First-principles data

crystal & space group & system & functional & result \\
\hline
wurtzite BeO & P63mc & F on O's site, charge +1 & r²SCAN & Be Bader charge averaged over 3 atoms located 1.8 Å from the center of the defect 1.72 e; Q_Be (Bader, single atom at r = 1.9 Å from the defect centre) 1.72 e; O Bader charge averaged over 12 atoms located 2.7 Å from the center of the defect -1.72 e \\
GaN & No. 216 & Be on Ga's site at the intrinsic stacking fault on (111), defect charge of -1 & r²SCAN & net atomic charge of Be from Bader analysis, site nearest the fault plane 1.73 e; shortest interatomic distance from Be at the site adjacent to the fault plane (closest site) 1.828 Å; net atomic charge of Be from Bader analysis, far from the fault 1.73 e; distance between Be and its closest neighboring atom, far from the fault 1.827 Å \\